Calculated properties

rhombohedral Sc2CS (R-3m) was studied in DFT (LDA), where its formation energy per atom equals -1.50 eV atom⁻¹.

Within optB88-vdW, cubic La-Cd compound LaCd2 (Fd-3m) is found to have a formation energy per atom of -0.38 eV atom⁻¹.